Relaxed structures from a DFT study of B on Si's site next to Cl on C's site in SiC (P63mc)

They can include metastable forms and reference structures, such as a clean host or a free molecule. Learned potentials proposed many of the starting structures, and made any amorphous part.

A periodic cell (BC199ClSi199, charge +2), relaxed in r2SCAN:
400
Lattice="15.3893 0 0 -7.6947 13.3275 0 0 0 20.1545" pbc="T T T"
Si 9.233 0 -0.001
Si 12.31 0.001 -0.001
Si -1.54 2.666 -0.001
Si 7.695 2.665 0
Si 10.772 2.666 0
Si -3.078 5.332 -0.001
Si -0.001 5.332 0
Si 3.078 5.332 0
Si 6.156 5.331 0
Si 9.234 5.331 0
Si 1.539 7.997 0.001
Si 4.616 7.996 0
Si 3.077 10.662 0
C 3.077 0.003 1.884
C 6.157 0.001 1.886
C 9.231 0.001 1.891
C 12.309 0.001 1.89
C 15.386 0.002 1.884
C -1.541 2.667 1.89
C 1.536 2.668 1.886
C 4.619 2.666 1.888
C 7.694 2.665 1.892
C 10.771 2.666 1.891
C -3.079 5.333 1.891
C -0.002 5.333 1.89
C 3.077 5.332 1.89
C 6.156 5.331 1.891
C 9.233 5.332 1.892
C -4.617 7.995 1.886
C -1.54 7.996 1.888
C 1.537 7.997 1.892
C 4.616 7.997 1.89
C 7.695 7.995 1.888
C -3.078 10.662 1.885
C 0 10.664 1.888
C 3.076 10.663 1.89
C 6.152 10.664 1.886
C 9.231 10.662 1.884
Si -0.003 1.78 2.513
Si 3.076 1.785 2.503
Si 6.156 1.776 2.518
Si 9.233 1.777 2.519
Si 12.309 1.778 2.517
Si -1.541 4.444 2.518
Si 1.537 4.446 2.515
Si 4.617 4.444 2.516
Si 7.695 4.443 2.519
Si 10.772 4.443 2.519
Si -3.078 7.109 2.518
Si -0.001 7.109 2.519
Si 3.077 7.109 2.518
Si 6.154 7.107 2.516
Si 9.235 7.108 2.518
Si -4.618 9.77 2.502
Si -1.535 9.771 2.507
Si 1.537 9.774 2.519
Si 4.613 9.774 2.515
Si 7.687 9.771 2.503
Si -6.161 12.442 2.499
Si -3.076 12.442 2.502
Si -0.001 12.439 2.518
Si 3.075 12.44 2.518
Si 6.152 12.44 2.513
C -0.003 1.78 4.414
C 3.075 1.792 4.403
C 6.154 1.773 4.422
C 9.232 1.777 4.417
C 12.309 1.778 4.416
C -1.541 4.445 4.416
C 1.536 4.447 4.414
C 4.616 4.444 4.415
C 7.695 4.443 4.419
C 10.772 4.444 4.417
C -3.079 7.112 4.42
C -0.003 7.111 4.419
C 3.076 7.109 4.416
C 6.154 7.108 4.415
C 9.236 7.112 4.422
C -4.62 9.773 4.405
C -1.532 9.77 4.407
C 1.535 9.775 4.419
C 4.611 9.774 4.414
C 7.68 9.769 4.403
C -6.162 12.442 4.402
C -3.079 12.442 4.405
C -0.004 12.438 4.42
C 3.075 12.44 4.416
C 6.152 12.44 4.414
Si 3.075 0.023 4.977
Si 9.232 0.001 5.038
Si 12.305 0.003 5.034
Si 15.38 0.005 5.026
Si 1.532 2.675 5.028
Si 4.619 2.671 5.031
Si 7.696 2.665 5.039
Si 10.77 2.667 5.037
Si 13.845 2.669 5.034
Si -0.004 5.335 5.036
Si 3.076 5.334 5.034
Si 6.156 5.331 5.035
Si 9.235 5.33 5.039
Si 12.309 5.332 5.038
Si -4.612 7.998 5.042
Si -1.54 7.996 5.042
Si 1.538 7.997 5.037
Si 4.614 7.996 5.034
Si 7.691 7.992 5.031
Si -3.063 10.654 4.985
Si 0 10.663 5.042
Si 3.073 10.663 5.036
Si 6.144 10.663 5.028
Si 9.212 10.653 4.977
Si -1.537 13.323 5.043
C 3.071 0.023 6.898
C 9.228 -0.001 6.93
C 12.306 0.002 6.928
C 15.383 0.003 6.931
C 1.535 2.672 6.924
C 4.613 2.666 6.927
C 7.692 2.662 6.932
C 10.77 2.667 6.928
C 13.846 2.669 6.928
C -3.079 5.336 6.93
C -0.003 5.338 6.928
C 3.077 5.333 6.927
C 6.154 5.332 6.927
C 9.236 5.335 6.932
C -1.543 8.008 6.939
C 1.54 7.996 6.928
C 4.615 7.997 6.927
C 7.692 7.999 6.927
C -3.075 10.661 6.897
C -0.012 10.66 6.939
C 3.071 10.661 6.928
C 6.148 10.662 6.924
C 9.21 10.657 6.898
C -4.606 8.011 6.953
C -1.546 13.311 6.953
Si -4.625 11.555 7.192
Si 1.521 0.907 7.538
Si 4.625 0.898 7.545
Si 9.229 8.873 7.545
Si 7.67 11.557 7.538
Si 7.694 0.884 7.564
Si 10.766 0.891 7.558
Si 13.836 0.897 7.556
Si -0.009 3.564 7.553
Si 3.076 3.562 7.554
Si 6.159 3.556 7.554
Si 9.233 3.554 7.559
Si 12.306 3.558 7.558
Si -1.542 6.225 7.559
Si 1.538 6.221 7.558
Si 4.616 6.22 7.557
Si 7.694 6.216 7.554
Si 10.776 6.223 7.564
Si -3.063 8.905 7.596
Si 0.006 8.881 7.564
Si 3.076 8.885 7.558
Si 6.148 8.883 7.554
Si -1.548 11.528 7.596
Si 1.532 11.55 7.559
Si 4.603 11.554 7.553
C 1.514 0.918 9.448
Cl -4.608 11.546 9.446
C 7.657 11.558 9.448
C 4.623 0.901 9.453
C 7.675 0.865 9.459
C 10.764 0.891 9.454
C 13.842 0.893 9.453
C -0.015 3.57 9.451
C 3.077 3.558 9.454
C 6.162 3.558 9.451
C 9.232 3.555 9.456
C 12.305 3.56 9.454
C -1.544 6.229 9.455
C 1.541 6.218 9.455
C 4.618 6.219 9.455
C 7.695 6.212 9.451
C 10.783 6.249 9.459
C 0.016 8.876 9.46
C 3.08 8.884 9.455
C 6.152 8.884 9.454
C 9.226 8.874 9.453
C -3.033 9.002 9.522
C -1.618 11.453 9.522
C 1.528 11.55 9.455
C 4.596 11.556 9.451
Si 12.298 0.005 10.081
Si 15.363 0.015 10.093
Si 1.517 2.72 10.084
Si 4.633 2.706 10.085
Si 7.694 2.656 10.082
Si 10.769 2.668 10.081
Si 13.839 2.675 10.081
Si -3.078 5.337 10.082
Si -0.004 5.345 10.082
Si 3.078 5.339 10.082
Si 6.155 5.331 10.081
Si 9.241 5.336 10.082
Si -4.576 8.028 10.101
Si -1.516 7.995 10.092
Si 1.548 7.991 10.084
Si 4.61 7.992 10.082
Si 7.668 7.962 10.085
Si 0.012 10.643 10.092
Si 3.064 10.658 10.082
Si 6.098 10.654 10.084
Si -1.545 13.277 10.101
Si 1.534 13.325 10.082
Si 3.065 0.332 10.191
Si 8.94 10.507 10.191
B -2.67 10.427 10.253
C -3.032 10.636 11.845
C 3.079 0.005 11.981
C 6.163 0 11.971
C 9.235 -0.001 11.968
C 12.31 0.001 11.967
C 15.384 0.003 11.967
C -1.54 2.667 11.967
C 1.539 2.669 11.97
C 4.62 2.668 11.969
C 7.695 2.663 11.967
C 10.772 2.666 11.968
C -3.076 5.33 11.968
C 0.002 5.33 11.969
C 3.081 5.33 11.97
C 6.158 5.33 11.967
C 9.236 5.331 11.967
C -4.613 7.99 11.971
C -1.525 7.986 11.976
C 1.545 7.993 11.972
C 4.619 7.995 11.97
C 7.694 7.993 11.969
C 0.016 10.655 11.976
C 3.08 10.661 11.969
C 6.152 10.661 11.97
C 9.23 10.659 11.981
Si -0.007 1.786 12.606
Si 3.081 1.81 12.632
Si 6.162 1.778 12.604
Si 9.236 1.776 12.602
Si 12.309 1.779 12.603
Si -1.538 4.444 12.603
Si 4.62 4.45 12.607
Si 7.698 4.441 12.601
Si 10.774 4.441 12.602
Si 1.539 4.451 12.607
Si -3.067 7.101 12.604
Si 0.01 7.102 12.608
Si 3.08 7.107 12.606
Si 6.151 7.102 12.607
Si 9.236 7.102 12.604
Si -4.574 9.76 12.565
Si -1.514 9.759 12.604
Si 1.549 9.768 12.608
Si 4.61 9.769 12.607
Si 7.668 9.754 12.632
Si -6.174 12.45 12.607
Si -3.045 12.408 12.565
Si 0.012 12.433 12.604
Si 3.077 12.438 12.603
Si 6.145 12.44 12.606
C 0.001 1.777 14.494
C 3.08 1.778 14.504
C 6.156 1.775 14.493
C 9.235 1.776 14.494
C 12.312 1.777 14.494
C -1.537 4.442 14.495
C 1.541 4.442 14.497
C 4.619 4.442 14.496
C 7.696 4.442 14.493
C 10.774 4.442 14.494
C -3.074 7.106 14.493
C 0.005 7.106 14.498
C 3.081 7.106 14.497
C 6.157 7.107 14.496
C 9.236 7.109 14.493
C -4.605 9.779 14.464
C -1.537 9.772 14.491
C 1.543 9.77 14.498
C 4.618 9.772 14.497
C 7.695 9.771 14.504
C -6.156 12.439 14.486
C -3.077 12.426 14.464
C 0.003 12.437 14.493
C 3.079 12.438 14.495
C 6.156 12.438 14.494
Si 9.236 0 15.12
Si 12.309 0.001 15.121
Si 15.387 0.002 15.12
Si -1.541 2.667 15.121
Si 1.536 2.669 15.126
Si 4.624 2.668 15.125
Si 7.698 2.665 15.12
Si 10.773 2.665 15.12
Si -3.077 5.329 15.12
Si 0.001 5.331 15.123
Si 3.08 5.331 15.123
Si 6.159 5.329 15.122
Si 9.236 5.329 15.12
Si -4.612 7.997 15.11
Si -1.535 7.993 15.12
Si 1.543 7.994 15.124
Si 4.618 7.995 15.123
Si 7.696 7.989 15.125
Si -6.147 10.66 15.111
Si -3.073 10.659 15.113
Si 0.005 10.661 15.12
Si 3.079 10.662 15.123
Si 6.151 10.663 15.126
Si -4.61 13.321 15.111
Si -1.537 13.323 15.11
C 0.001 -0.001 17.003
C 9.234 -0.001 17.006
C 12.312 0 17.006
C -1.539 2.665 17.006
C 1.539 2.666 17.008
C 4.618 2.665 17.008
C 7.695 2.665 17.005
C 10.773 2.665 17.007
C -3.077 5.331 17.006
C 0.001 5.33 17.008
C 3.079 5.33 17.008
C 6.157 5.33 17.007
C 9.234 5.331 17.005
C -4.615 7.999 16.998
C -1.537 7.996 17.005
C 1.541 7.995 17.009
C 4.618 7.996 17.008
C 7.696 7.995 17.008
C -6.152 10.661 16.997
C -3.076 10.661 16.999
C 0.001 10.661 17.005
C 3.079 10.662 17.008
C 6.156 10.662 17.008
C -4.614 13.325 16.997
C -1.54 13.325 16.998
Si 1.541 0.888 17.633
Si 4.619 0.887 17.633
Si 7.695 0.888 17.634
Si 10.772 0.889 17.638
Si 13.85 0.889 17.636
Si -0.001 3.554 17.639
Si 3.079 3.555 17.639
Si 6.158 3.554 17.638
Si 9.234 3.554 17.638
Si 12.311 3.554 17.638
Si -1.538 6.219 17.637
Si 1.54 6.219 17.64
Si 4.618 6.219 17.639
Si 7.696 6.218 17.638
Si 10.773 6.22 17.634
Si -3.076 8.884 17.633
Si 0.002 8.884 17.638
Si 3.079 8.885 17.64
Si 6.156 8.884 17.639
Si 9.236 8.884 17.633
Si -4.614 11.549 17.631
Si -1.537 11.549 17.633
Si 7.696 11.55 17.633
Si 1.54 11.55 17.637
Si 4.616 11.551 17.639
C 1.539 0.888 19.527
C 4.617 0.888 19.528
C 7.694 0.889 19.529
C 10.772 0.889 19.533
C 13.849 0.889 19.53
C -0.001 3.555 19.532
C 3.078 3.554 19.532
C 6.156 3.554 19.532
C 9.233 3.554 19.533
C 12.311 3.555 19.533
C -1.539 6.22 19.531
C 1.539 6.219 19.534
C 4.617 6.219 19.533
C 7.695 6.219 19.532
C 10.772 6.22 19.529
C -3.078 8.885 19.528
C 0 8.885 19.532
C 3.078 8.885 19.534
C 6.156 8.885 19.532
C 9.234 8.885 19.528
C -4.617 11.55 19.526
C -1.539 11.551 19.528
C 1.539 11.551 19.531
C 4.616 11.551 19.532
C 7.695 11.55 19.527
Si -0.002 0.001 20.147
Si 3.078 0.001 20.146
Si 6.157 0 20.149
Si 1.538 2.667 20.15
Si -4.616 7.995 20.149
Si -6.156 10.661 20.146
Si -3.077 10.662 20.146
Si 6.154 10.663 20.15
Si 4.618 2.666 20.151
Si -1.539 7.996 20.151
Si 7.695 7.995 20.151
Si 0.001 10.662 20.151

A periodic cell (BC199ClSi199, charge +1, net moment 1 μB), relaxed in r2SCAN:
400
Lattice="15.3893 0 0 -7.6947 13.3275 0 0 0 20.1545" pbc="T T T"
Si 9.233 0 0
Si 12.312 0.001 0
Si -1.539 2.665 -0.001
Si 7.694 2.665 -0.001
Si 10.772 2.665 0
Si -3.078 5.33 -0.001
Si 0 5.331 0
Si 3.077 5.331 0.001
Si 6.155 5.331 -0.001
Si 9.233 5.33 -0.001
Si 1.539 7.997 0
Si 4.616 7.997 0
Si 3.078 10.663 0
C -0.002 0.001 1.887
C 3.077 0 1.885
C 6.156 0.001 1.886
C 9.232 0 1.892
C 12.312 0 1.892
C -1.539 2.664 1.891
C 1.537 2.665 1.888
C 4.617 2.665 1.888
C 7.694 2.664 1.89
C 10.772 2.664 1.891
C -3.078 5.329 1.889
C 0 5.329 1.89
C 3.077 5.33 1.891
C 6.155 5.329 1.89
C 9.233 5.329 1.889
C -1.539 7.994 1.886
C 1.539 7.996 1.89
C 4.616 7.996 1.889
C 7.693 7.994 1.885
C 10.772 7.993 1.884
C -3.077 10.661 1.884
C 0.001 10.663 1.888
C 3.077 10.663 1.89
C 6.154 10.664 1.888
C 9.232 10.661 1.884
Si 0 1.777 2.519
Si 3.077 1.781 2.51
Si 6.155 1.777 2.518
Si 9.233 1.776 2.52
Si 12.311 1.777 2.52
Si -1.539 4.441 2.519
Si 1.539 4.441 2.52
Si 4.616 4.441 2.519
Si 7.694 4.441 2.518
Si 10.772 4.441 2.519
Si -3.077 7.105 2.514
Si 0.001 7.106 2.517
Si 3.078 7.107 2.518
Si 6.154 7.105 2.516
Si 9.232 7.105 2.513
Si -4.617 9.769 2.502
Si -1.534 9.77 2.507
Si 1.539 9.773 2.517
Si 4.615 9.773 2.517
Si 7.689 9.769 2.505
Si -6.159 12.44 2.505
Si -3.076 12.44 2.506
Si -0.001 12.44 2.52
Si 3.077 12.44 2.521
Si 6.156 12.44 2.52
C 0.002 1.775 4.42
C 3.077 1.783 4.408
C 6.153 1.776 4.418
C 9.232 1.776 4.417
C 12.312 1.776 4.417
C -1.538 4.44 4.416
C 1.539 4.439 4.418
C 4.615 4.439 4.418
C 7.693 4.44 4.416
C 10.772 4.441 4.416
C -3.078 7.105 4.413
C 0.002 7.104 4.413
C 3.078 7.106 4.414
C 6.153 7.104 4.414
C 9.231 7.104 4.412
C -4.618 9.768 4.403
C -1.53 9.765 4.404
C 1.539 9.773 4.414
C 4.615 9.773 4.415
C 7.684 9.765 4.404
C -6.158 12.437 4.406
C -3.077 12.437 4.406
C -0.005 12.44 4.422
C 3.077 12.44 4.419
C 6.16 12.44 4.422
Si 0.003 0.004 5.045
Si 3.078 0.014 4.994
Si 6.151 0.005 5.043
Si 9.232 0.001 5.042
Si 12.311 0.001 5.041
Si -1.54 2.664 5.04
Si 1.538 2.665 5.044
Si 4.617 2.664 5.043
Si 7.694 2.664 5.039
Si 10.772 2.664 5.039
Si 0.001 5.328 5.038
Si 3.077 5.33 5.038
Si 6.153 5.327 5.037
Si 9.232 5.326 5.036
Si 12.312 5.326 5.037
Si -1.535 7.988 5.032
Si 1.54 7.994 5.035
Si 4.615 7.995 5.036
Si 7.689 7.987 5.03
Si 10.771 7.987 5.027
Si -3.062 10.65 4.99
Si 9.217 10.649 4.987
Si 0.004 10.662 5.035
Si 3.076 10.662 5.037
Si 6.15 10.661 5.033
C 3.076 0.002 6.9
C 6.137 0.006 6.946
C 9.228 0 6.933
C 12.314 0 6.932
C -1.536 2.663 6.93
C 1.546 2.658 6.939
C 4.608 2.658 6.938
C 7.69 2.663 6.929
C 10.772 2.663 6.929
C -3.077 5.327 6.929
C 0.003 5.327 6.928
C 3.078 5.332 6.928
C 6.151 5.326 6.928
C 9.231 5.326 6.927
C -1.536 7.991 6.923
C 1.541 7.995 6.923
C 4.616 7.995 6.927
C 7.689 7.991 6.924
C 10.769 7.989 6.923
C -3.066 10.647 6.903
C 9.217 10.646 6.9
C -0.003 10.66 6.926
C 3.076 10.661 6.927
C 6.155 10.659 6.927
C 0.016 0.003 6.952
Si -4.619 11.541 7.244
Si -3.077 8.861 7.546
Si 9.228 8.862 7.541
Si 7.682 11.553 7.549
Si 1.563 0.891 7.599
Si 4.591 0.89 7.598
Si 7.688 0.889 7.566
Si 10.77 0.888 7.562
Si 13.854 0.89 7.566
Si 6.151 3.548 7.56
Si 9.231 3.548 7.559
Si 12.312 3.549 7.56
Si 0.003 3.55 7.561
Si 3.077 3.562 7.566
Si -1.535 6.211 7.562
Si 1.54 6.219 7.56
Si 4.615 6.219 7.559
Si 7.69 6.208 7.555
Si 10.772 6.207 7.558
Si 0.006 8.88 7.555
Si 3.077 8.884 7.558
Si 6.15 8.881 7.556
Si 1.539 11.55 7.563
Si -1.53 11.557 7.553
Si 4.612 11.552 7.557
C -3.078 8.823 9.433
C 0.016 8.876 9.446
C 9.218 8.851 9.447
C -1.511 11.576 9.439
C 1.657 0.874 9.521
C 4.49 0.872 9.521
C 7.664 0.886 9.459
C 10.771 0.887 9.456
C 13.878 0.885 9.459
C 0.005 3.546 9.456
C 6.149 3.545 9.456
C 9.23 3.547 9.455
C 12.313 3.547 9.455
C 3.078 3.573 9.461
C -1.528 6.201 9.456
C 1.54 6.22 9.456
C 4.618 6.222 9.456
C 7.688 6.201 9.452
C 10.77 6.209 9.454
C 3.08 8.886 9.455
C 6.152 8.883 9.455
C 1.546 11.55 9.457
Cl -4.617 11.555 9.452
C 4.61 11.554 9.452
C 7.675 11.552 9.453
Si 0.046 0.019 10.098
Si 6.105 0.015 10.095
Si 12.318 0.004 10.081
Si -1.535 2.665 10.081
Si 1.548 2.684 10.092
Si 4.605 2.681 10.092
Si 7.69 2.662 10.082
Si 10.771 2.662 10.08
Si -3.072 5.323 10.08
Si 0.008 5.323 10.082
Si 3.077 5.342 10.084
Si 6.146 5.322 10.082
Si 9.233 5.319 10.081
Si -1.508 7.976 10.094
Si 1.546 7.993 10.08
Si 4.61 7.995 10.082
Si 7.663 7.958 10.084
Si 10.775 7.972 10.087
Si 0.019 10.648 10.095
Si 3.075 10.663 10.081
Si 6.116 10.658 10.084
Si 1.527 13.326 10.081
B 3.074 0.462 10.247
Si 8.975 10.503 10.177
Si -2.605 10.377 10.276
C 3.075 0.058 11.844
C -0.004 0.007 11.97
C 6.156 0.005 11.97
C 9.232 0.004 11.967
C 12.312 0.002 11.967
C -1.539 2.669 11.968
C 1.537 2.684 11.976
C 4.619 2.684 11.976
C 7.693 2.668 11.968
C 10.772 2.666 11.968
C 0.002 5.332 11.97
C 3.079 5.339 11.972
C 6.156 5.334 11.969
C 9.232 5.33 11.967
C 12.31 5.328 11.968
C -4.616 7.995 11.967
C -1.535 7.977 11.982
C 1.539 8 11.97
C 4.617 7.999 11.97
C 7.691 7.994 11.97
C -3.09 10.672 12.014
C 0.019 10.671 11.981
C 3.081 10.664 11.968
C 6.151 10.664 11.969
C 9.224 10.661 11.977
Si -0.001 1.79 12.602
Si 3.077 1.804 12.598
Si 6.155 1.786 12.601
Si 9.233 1.779 12.599
Si 12.311 1.78 12.6
Si -1.538 4.446 12.601
Si 7.693 4.443 12.601
Si 10.772 4.441 12.6
Si 1.539 4.454 12.606
Si 4.617 4.454 12.607
Si -3.072 7.099 12.606
Si 0.005 7.102 12.608
Si 3.077 7.112 12.604
Si 6.15 7.106 12.605
Si 9.232 7.102 12.603
Si -4.617 9.764 12.606
Si -1.514 9.764 12.6
Si 1.547 9.777 12.608
Si 4.61 9.774 12.604
Si 7.668 9.764 12.623
Si 0.004 12.443 12.604
Si 3.075 12.442 12.598
Si 6.152 12.444 12.601
Si -6.141 12.48 12.56
Si -3.098 12.477 12.564
C 0 1.782 14.493
C 3.077 1.78 14.49
C 6.155 1.782 14.493
C 9.233 1.779 14.494
C 12.312 1.779 14.494
C -1.538 4.445 14.495
C 1.54 4.448 14.499
C 4.616 4.448 14.498
C 7.694 4.445 14.495
C 10.772 4.444 14.494
C -3.079 7.109 14.497
C 0.004 7.109 14.5
C 3.079 7.112 14.497
C 6.155 7.11 14.496
C 9.233 7.109 14.494
C -4.619 9.773 14.489
C -1.532 9.772 14.498
C 1.542 9.774 14.499
C 4.617 9.776 14.496
C 7.693 9.776 14.501
C -6.145 12.446 14.464
C -3.088 12.45 14.469
C -0.002 12.442 14.496
C 3.077 12.441 14.493
C 6.157 12.441 14.492
Si 0.005 0.003 15.107
Si 3.079 0.005 15.111
Si 6.151 0.004 15.109
Si 9.232 0.002 15.118
Si 12.31 0.003 15.117
Si -1.54 2.669 15.118
Si 1.539 2.671 15.117
Si 4.618 2.67 15.117
Si 7.695 2.667 15.118
Si 10.772 2.667 15.118
Si -3.078 5.331 15.119
Si 0.001 5.333 15.122
Si 3.078 5.336 15.122
Si 6.156 5.333 15.121
Si 9.234 5.33 15.118
Si -4.617 7.996 15.119
Si -1.536 7.998 15.121
Si 1.541 7.998 15.123
Si 4.616 7.999 15.121
Si 7.694 7.994 15.122
Si -6.152 10.67 15.109
Si -3.075 10.668 15.103
Si 0.002 10.664 15.12
Si 3.078 10.665 15.12
Si 6.152 10.667 15.122
C 0.003 0.001 16.998
C 3.077 0.002 17
C 6.153 0.001 17
C 9.234 0.001 17.006
C 12.312 0.001 17.005
C -1.539 2.667 17.006
C 1.539 2.667 17.005
C 4.616 2.668 17.005
C 7.694 2.667 17.006
C 10.772 2.666 17.006
C -3.078 5.331 17.007
C 0 5.332 17.009
C 3.078 5.334 17.009
C 6.156 5.333 17.008
C 9.234 5.332 17.006
C -4.617 7.998 17.005
C -1.539 7.997 17.008
C 1.54 7.998 17.01
C 4.617 7.998 17.008
C 7.694 7.998 17.007
C -6.156 10.667 16.997
C -3.078 10.666 16.996
C 0.001 10.664 17.008
C 3.078 10.664 17.008
C 6.155 10.664 17.007
Si 1.539 0.89 17.632
Si 4.616 0.89 17.632
Si 7.694 0.889 17.633
Si 10.772 0.89 17.637
Si 13.851 0.889 17.632
Si 0 3.555 17.636
Si 3.078 3.556 17.636
Si 6.156 3.555 17.636
Si 9.233 3.554 17.636
Si 12.311 3.554 17.637
Si -1.539 6.22 17.638
Si 1.539 6.221 17.639
Si 4.617 6.221 17.639
Si 7.695 6.22 17.637
Si 10.773 6.22 17.636
Si -3.077 8.888 17.631
Si 0 8.887 17.637
Si 3.078 8.887 17.639
Si 6.155 8.887 17.637
Si 9.234 8.888 17.632
Si -4.616 11.553 17.629
Si -1.539 11.553 17.631
Si 1.539 11.553 17.637
Si 4.616 11.553 17.637
Si 7.695 11.553 17.632
C 1.538 0.889 19.528
C 4.616 0.889 19.528
C 7.694 0.889 19.53
C 10.772 0.888 19.533
C 13.85 0.888 19.529
C 0 3.554 19.532
C 3.077 3.554 19.532
C 6.156 3.554 19.531
C 9.233 3.553 19.532
C 12.311 3.553 19.533
C -1.539 6.219 19.532
C 1.539 6.22 19.534
C 4.617 6.22 19.534
C 7.695 6.219 19.532
C 10.772 6.219 19.531
C -3.078 8.886 19.527
C 0 8.886 19.532
C 3.078 8.886 19.534
C 6.155 8.886 19.532
C 9.233 8.886 19.527
C -4.617 11.551 19.526
C -1.539 11.552 19.528
C 1.539 11.552 19.532
C 4.616 11.552 19.532
C 7.694 11.552 19.528
Si -0.001 0.001 20.15
Si 3.078 0.001 20.147
Si 6.156 0.001 20.149
Si -4.617 7.996 20.147
Si 7.694 7.996 20.15
Si -6.156 10.663 20.146
Si -3.077 10.662 20.146
Si 1.538 2.666 20.152
Si 4.617 2.666 20.151
Si -1.539 7.996 20.15
Si 0 10.664 20.151
Si 6.155 10.664 20.151
